HSE06+SOC predicts that conduction electrons in AuCaP (space group P63/mmc) has a Seebeck coefficient at 900 K and a carrier concentration of 1e+18 cm⁻³ of -44 uV/K, a Seebeck coefficient at 900 K and a carrier concentration of 1e+19 cm⁻³ of -56 uV/K, a Seebeck coefficient at 900 K and a carrier concentration of 1e+20 cm⁻³ of -141 uV/K and a Seebeck coefficient at 900 K and a carrier concentration of 1e+21 cm⁻³ of -138 uV/K.

HSE06+SOC predicts that hole carriers in Cl4Cs2O2U (space group C2/m) (remark: The holes are so heavy that they may hop rather than move in bands, which the calculation assumes) has a Seebeck coefficient at 900 K and a carrier concentration of 1e+18 cm⁻³ of 831 uV/K, a Seebeck coefficient at 900 K and a carrier concentration of 1e+19 cm⁻³ of 632 uV/K, a Seebeck coefficient at 900 K and a carrier concentration of 1e+20 cm⁻³ of 434 uV/K and a Seebeck coefficient at 900 K and a carrier concentration of 1e+21 cm⁻³ of 236 uV/K.

HSE06+SOC gives hole carriers in AuBa2LaO6 (space group Fm-3m) a Seebeck coefficient at 900 K and a carrier concentration of 1e+18 cm⁻³ of 884 uV/K, a Seebeck coefficient at 900 K and a carrier concentration of 1e+19 cm⁻³ of 686 uV/K, a Seebeck coefficient at 900 K and a carrier concentration of 1e+20 cm⁻³ of 488 uV/K and a Seebeck coefficient at 900 K and a carrier concentration of 1e+21 cm⁻³ of 294 uV/K.

HSE06+SOC gives hole carriers in Ga2Se4Te (space group I4/m) a Seebeck coefficient at 900 K and a carrier concentration of 1e+18 cm⁻³ of 766 uV/K, a Seebeck coefficient at 900 K and a carrier concentration of 1e+19 cm⁻³ of 568 uV/K, a Seebeck coefficient at 900 K and a carrier concentration of 1e+20 cm⁻³ of 371 uV/K and a Seebeck coefficient at 900 K and a carrier concentration of 1e+21 cm⁻³ of 187 uV/K.

HSE06+SOC gives electrons in Li6WN4 (space group P42/nmc) a Seebeck coefficient at 900 K and a carrier concentration of 1e+18 cm⁻³ of -800 uV/K, a Seebeck coefficient at 900 K and a carrier concentration of 1e+19 cm⁻³ of -602 uV/K, a Seebeck coefficient at 900 K and a carrier concentration of 1e+20 cm⁻³ of -404 uV/K and a Seebeck coefficient at 900 K and a carrier concentration of 1e+21 cm⁻³ of -211 uV/K.

HSE06+SOC gives hole carriers in BaCuLaS2Se (space group Cmcm) a Seebeck coefficient at 900 K and a carrier concentration of 1e+18 cm⁻³ of 722 uV/K, a Seebeck coefficient at 900 K and a carrier concentration of 1e+19 cm⁻³ of 524 uV/K, a Seebeck coefficient at 900 K and a carrier concentration of 1e+20 cm⁻³ of 330 uV/K and a Seebeck coefficient at 900 K and a carrier concentration of 1e+21 cm⁻³ of 157 uV/K.

HSE06+SOC predicts that hole carriers in BiKLi6O6 (space group R-3m) has a Seebeck coefficient at 900 K and a carrier concentration of 1e+18 cm⁻³ of 825 uV/K, a Seebeck coefficient at 900 K and a carrier concentration of 1e+19 cm⁻³ of 626 uV/K, a Seebeck coefficient at 900 K and a carrier concentration of 1e+20 cm⁻³ of 428 uV/K and a Seebeck coefficient at 900 K and a carrier concentration of 1e+21 cm⁻³ of 230 uV/K.

r²SCAN+SOC gives holes in SrP8N14 (space group Cmcm) a Seebeck coefficient at 900 K and a carrier concentration of 1e+18 cm⁻³ of 740 uV/K, a Seebeck coefficient at 900 K and a carrier concentration of 1e+19 cm⁻³ of 542 uV/K, a Seebeck coefficient at 900 K and a carrier concentration of 1e+20 cm⁻³ of 344 uV/K and a Seebeck coefficient at 900 K and a carrier concentration of 1e+21 cm⁻³ of 150 uV/K.